Computed values

| Compound | Symmetry | System | Functional | Calculated minimum direct band gap [eV] |
|---|---|---|---|---|
| Zr3GeO8 | I-42m | -2% isotropic strain within the (110) plane | HSE06 | 5.725 |